Computed values

Mo-Al compound MoAl2 in P4/mmm
functional: PBEsol
DOS within ~0.2 eV of E_F: 0.492 states/eV per atom
mean Fermi speed: 4.279 10⁵ m/s

Co-In-Tl compound Co4InTl in P-6m2
functional: LDA
DOS within ~0.2 eV of E_F: 1.817 states/eV per atom
spin polarization near the Fermi level: -66.55 %
maximum spin magnetic moment on a single atom: 1.296 μ_B

ZrTaC2 in Pmm2, -0.5% biaxial strain in the (010) plane
functional: PBE
DOS within ~0.2 eV of E_F: 0.659 states/eV per atom
mean Fermi speed: 3.202 10⁵ m/s
energy difference ΔE with respect to the unstrained lattice: 1.118 meV per atom
mean in-plane stress (negative in compression): -2.794 GPa

Ag4CSrTe in R3m
functional: PBE
DOS within ~0.2 eV of E_F: 0.261 states/eV per atom